Within PBE+D3(BJ), alpha-cristobalite SiO2(001) (P43212) (7.0 Å thick) is found to have a VBM depth below vacuum of 8.08 eV. Measurements on SiO2 (amorphous) find an ionisation energy of 9.4 eV.

Within PBEsol, a gallium atom occupying a tin lattice site in SnSi3 (Pmma) (25% Ga-doped) is found to have an electronic density of states near the Fermi level (within about 0.4 eV) of 0.085 states/eV per atom.

AuPt3(111) (Pm-3m) (4.6 Å thick) was studied in PBE (remark: doubtful), where its electronic density of states near the Fermi level (within about 0.2 eV) equals 1.523 states/eV per atom.

A neutral In-on-Ag antisite in α′-Ag3In (Pm-3m) (32-atom cell, Ag-rich) was studied in PBE+D3(BJ) (remark: doubtful: it includes the strain energy of another functional's geometry), where its E_form equals 0.17 eV.

Nb3Ga2AlN8 (Pm) was studied in SevenNet-l3i5 (machine-learned potential), where its ΔEf equals -0.64 eV per atom.

Cl substituting for N (next to 6 Mo) in WMo3N4 (P-6m2) (1 in 16) was studied in LDA, where its ΔE_sub equals 4.70 eV.

TiZrSi4(010) (Amm2) (3.6 Å thick) was studied in PBEsol, where its electronic density of states near the Fermi level (within about 0.2 eV) equals 0.944 states/eV per atom.

V8MoNbSi6 (I-42m) was studied in r2SCAN, where its ρ_calc equals 5.912 g/cc, its ⟨dNN⟩ equals 2.448 Å, its length of lattice vector a equals 9.444 Å, its length of lattice vector c equals 4.818 Å, its avg. distance from Nb to its 6 NNs equals 2.546 Å and its avg. distance from Mo to its 6 NNs equals 2.532 Å.